Compound; Space group; Theory; Modulus of rigidity (Hill average) [GPa]; Young's modulus E in the Hill approximation [GPa]; Single-crystal elastic constant C11 [GPa]; Single-crystal elastic constant C12 [GPa]; Single-crystal elastic constant C13 [GPa]; Single-crystal elastic constant C33 [GPa]
ZrAl₂Si; I4/mmm; PET-OMat-S (machine-learned potential); 69.48; 173.1; 214.3; 104.6; 44.94; 208.8